Computed values

TlLaO<sub>2</sub> in R-3m by HSE06 -> net magnetic moment 0.00 μB per atom
YInAl<sub>2</sub> in P4/mmm by PBEsol -> resistivity at 300 K of a square wire 8 nm wide 24.3 μΩ cm
tetradymite Bi<sub>2</sub>Te<sub>2</sub>S by r2SCAN+rVV10 -> static dielectric constant 60.0
CsCl-type RhBe by r2SCAN with the coupling to phonons -> Sommerfeld coefficient γ in r2SCAN 4.03 mJ/(mol K²)